crystal, case, method, remark, avg. bond length (stretching bonds) [Å], "interatomic force constant along the bond axis, from the Cartesian Hessian [eV/Å²]", contrib. of named motion to band [%]
"clean, 2×1-reconstructed (001) face of silicon", "band of the Si-C stretch of CH3 bonded to Si (mixed with the wag of SiH2 bonded to C and Si; one mode per cell) at the reacting site after the step SiH3CH3(g) → SiH2CH3* + H* (at the two atoms of one dimer (bare Si and bare Si)), lateral cell size 2.4 nm²", r2SCAN+rVV10, the product may have lower forms, 1.870, 14.3, 64